First-principles data

alpha-LiH2N was studied in optB88-vdW, where its calculated Eg (direct) equals 3.611 eV. PtAuCd2Ge2 [R-3m] was studied in RPBE, where its electronic DOS in a window of about ±0.2 eV centered on the Fermi energy equals 0.333 states/eV per atom. In2GaSbAs2 [P3m1] (uniaxially strained by -0.8% along [0001]) was studied in PBEsol, where its strain averaged over the two transverse directions equals 0.209 %. Fe2Pt3Ni3 [Pmm2] (+0.8% biaxial strain parallel to (001)) was studied in PBEsol, where its distance from Pt to its farthest first-shell neighbor equals 2.747 Å and its out-of-plane strain normal to (001) equals -0.675 %. Within MACE-MPA-0 (machine-learned potential), ErCuNiSi2 [I-4m2] is found to have a volume of 15.3 Å3/atom. Within PBE, Bi2PbHfO6 [Pmm2] is found to have an effective mass of electrons of 0.67 m_0. VNb5N6 [P-6m2] was studied in PBE, where its D_calc equals 7.980 g/cm^3, its average nearest-neighbor distance ⟨dNN⟩ equals 2.183 Å, its a-axis length equals 2.957 Å, its unit-cell edge length c equals 16.47 Å and its average distance from the V site to its 6 nearest neighbors equals 2.127 Å. SnSeS [P1] (+1% biaxial strain in the (001) plane, other dimensions held) was studied in HSEsol, where its calculated Eg (direct) equals 1.629 eV.